First-principles data

Calculations on the band of the symmetric Ir-C stretch of CH bonded to two C and Ir (mixed with the skeletal bend at CH bonded to two C and Ir; one mode per cell) at the reacting site after the step O-H* + Ir(EtCp)(cod) → O-Ir(cod)* + EtCpH (cod = 1,5-cyclooctadiene) on SiO2(101) (α-cristobalite, 4.9 single silanols/nm²) (cell covering 1.6 square nanometres) with DFT-PBEsol (remark: not checked against measurements; another conformer than in r2SCAN+rVV10; the product may have lower forms) yield an out-of-plane IR intensity per cell of 0.6 km/mol.